{"formula": "low-density amorphous structure of InGaZnO4 at 5.24 grams per cubic centimetre", "case": "O atom (bonded to 2 In and 1 Ga at 1.89 to 2.22 Å), defect-free, quenched sample 1", "xc": "HSE06 on r2SCAN geometries", "remark": "such values missed their lab check; a learned potential made the glass", "¹⁷O NMR quadrupolar coupling parameter C_Q [MHz]": 5.53}
{"formula": "amorphous In-Ga-Zn-O (In:Ga:Zn = 4:2:3)", "case": "O atom (bonded to 2 In and 1 Zn; 2.51 Å from the defect) at an O vacancy (charge +2; the missing O was bonded to 2 In and 2 Ga; nearest metals Ga at 2.3 Å, In at 2.3 Å, Ga at 2.6 Å, In at 2.6 Å and In at 3.4 Å)", "xc": "r2SCAN", "remark": "such values missed their lab check; a learned potential made the glass", "¹⁷O NMR quadrupolar coupling parameter C_Q [MHz]": 6.62, "EFG tensor asymmetry": 0.26}
{"formula": "amorphous In-Ga-Zn-O (In:Ga:Zn = 2:2:1)", "case": "O atom (bonded to 2 Ga and 1 Zn at 1.83 to 1.94 Å), defect-free, quenched sample 8", "xc": "r2SCAN", "remark": "such values missed their lab check; a learned potential made the glass", "¹⁷O NMR quadrupolar coupling parameter C_Q [MHz]": 5.84, "EFG tensor asymmetry": 0.39}
{"formula": "amorphous In-Ga-Zn-O (In:Ga:Zn = 1:3:6)", "case": "O atom (bonded to 3 Zn; 3.21 Å from the defect) at an O vacancy holding one H (charge +1; as H on metal; the missing O was bonded to 2 Ga and 2 Zn; nearest metals Ga at 1.9 Å, Zn at 2.1 Å, Zn at 2.5 Å, Ga at 3.0 Å and Zn at 3.1 Å)", "xc": "r2SCAN", "remark": "such values missed their lab check; a learned potential made the glass", "¹⁷O NMR quadrupolar coupling parameter C_Q [MHz]": 4.74, "EFG tensor asymmetry": 0.41}
{"formula": "amorphous In-Ga-Zn-O (In:Ga:Zn = 3:1:2)", "case": "O atom (bonded to 1 In, 1 Ga and 1 Zn at 1.84 to 2.32 Å), defect-free, quenched sample 4", "xc": "r2SCAN", "remark": "such values missed their lab check; a learned potential made the glass", "¹⁷O NMR quadrupolar coupling parameter C_Q [MHz]": -3.48, "EFG tensor asymmetry": 0.57}
{"formula": "amorphous In-Ga-Zn oxide (In:Ga:Zn = 2:1:1)", "case": "O atom (bonded to 3 In at 2.02 to 2.11 Å), defect-free, quenched sample 7", "xc": "LAK on r2SCAN geometries", "remark": "such values missed their lab check; a learned potential made the glass", "¹⁷O NMR quadrupolar coupling parameter C_Q [MHz]": 4.64}
{"formula": "amorphous InGaO_x (In/Ga = 1/1)", "case": "O atom (bonded to 1 In and 2 Ga at 1.83 to 2.27 Å), defect-free, quenched sample 2", "xc": "r2SCAN", "remark": "such values missed their lab check; a learned potential made the glass", "¹⁷O NMR quadrupolar coupling parameter C_Q [MHz]": 4.17, "EFG tensor asymmetry": 0.70}
{"formula": "amorphous In-Ga-Zn-O (In:Ga:Zn = 4:1:1)", "case": "O atom (bonded to 3 In; 3.08 Å from the defect) at interstitial H (charge +1; as a hydroxyl; nearest metals In at 2.7 Å, In at 2.8 Å, In at 2.9 Å, In at 3.0 Å and In at 3.1 Å)", "xc": "r2SCAN", "remark": "such values missed their lab check; a learned potential made the glass; includes a lasting rearrangement of the glass", "¹⁷O NMR quadrupolar coupling parameter C_Q [MHz]": 4.79, "EFG tensor asymmetry": 0.62}
{"formula": "amorphous Ga2O3", "case": "O atom (bonded to 4 Ga; to 3 Ga without the defect; 2.28 Å from the defect) at an O vacancy holding two H (charge +2; as one H on metal and a hydroxyl; the missing O was bonded to 3 Ga; nearest metals Ga at 1.8 Å, Ga at 1.9 Å, Ga at 2.2 Å, Ga at 2.8 Å and Ga at 2.9 Å)", "xc": "LAK on r2SCAN geometries", "remark": "such values missed their lab check; a learned potential made the glass", "¹⁷O NMR quadrupolar coupling parameter C_Q [MHz]": -3.67}
{"formula": "amorphous In-Ga-Zn oxide (In:Ga:Zn = 1:3:2)", "case": "O atom (bonded to 1 Ga and 3 Zn; to 1 Ga and 2 Zn without the defect; 3.11 Å from the defect) at interstitial H (charge -1; as a hydroxyl; nearest metals Ga at 2.3 Å, Zn at 2.6 Å, Ga at 2.7 Å, Zn at 2.9 Å and Zn at 3.3 Å)", "xc": "LAK on r2SCAN geometries", "remark": "such values missed their lab check; a learned potential made the glass; metals trap two of the electrons, and in HSE06 such forms are almost never as stable as charge +1; the sign means little, as η is near 1", "¹⁷O NMR quadrupolar coupling parameter C_Q [MHz]": 3.36}
{"formula": "amorphous In-Zn oxide (In:Zn = 1:1)", "case": "O atom (bonded to 4 In; 3.62 Å from the defect) at an O vacancy (charge 0; the missing O was bonded to 3 In and 1 Zn; nearest metals Zn at 1.8 Å, In at 2.0 Å, In at 2.5 Å, In at 2.7 Å and Zn at 2.8 Å)", "xc": "r2SCAN", "remark": "such values missed their lab check; a learned potential made the glass; the sign means little, as η is near 1", "¹⁷O NMR quadrupolar coupling parameter C_Q [MHz]": -1.47, "EFG tensor asymmetry": 0.93}
{"formula": "amorphous In-Ga-Zn-O (In:Ga:Zn = 5:1:3)", "case": "O atom (bonded to 3 In and 1 Zn; 3.05 Å from the defect) at an O vacancy holding two H (charge +2; as one H on metal and a hydroxyl; the missing O was bonded to 3 In and 1 Zn; nearest metals In at 2.0 Å, In at 2.5 Å, In at 2.6 Å, Zn at 2.6 Å and In at 3.6 Å)", "xc": "HSE06 on r2SCAN geometries", "remark": "such values missed their lab check; a learned potential made the glass", "¹⁷O NMR quadrupolar coupling parameter C_Q [MHz]": -2.66}
{"formula": "amorphous In-Ga-Zn-O (In:Ga:Zn = 1:1:2)", "case": "O atom (bonded to 2 In and 2 Zn; 3.96 Å from the defect) at interstitial H (charge +1; as a hydroxyl; nearest metals Zn at 2.2 Å, Zn at 2.4 Å, Zn at 2.5 Å, Ga at 2.5 Å and In at 2.7 Å)", "xc": "LAK on r2SCAN geometries", "remark": "such values missed their lab check; a learned potential made the glass", "¹⁷O NMR quadrupolar coupling parameter C_Q [MHz]": -2.64}
{"formula": "amorphous GaZnO_x (Ga/Zn = 5/1)", "case": "O atom (bonded to 4 Ga; 2.78 Å from the defect) at an O vacancy holding one H (charge +1; as H on metal; the missing O was bonded to 2 Ga and 1 Zn; nearest metals Ga at 1.9 Å, Ga at 2.0 Å, Ga at 3.2 Å, Ga at 3.3 Å and Zn at 3.5 Å)", "xc": "LAK on r2SCAN geometries", "remark": "such values missed their lab check; a learned potential made the glass", "¹⁷O NMR quadrupolar coupling parameter C_Q [MHz]": 3.28}